First-principles data

Q: What does r2SCAN+rVV10 give for the reaction CF3COOH → O2CCF3* + H* on bare Ru(0001) (1.01 nm² cell) (remark: not checked against measurements)?
A: The E(adsorbed products) − E(separated reactants), with the surface annealed is -2.29 eV.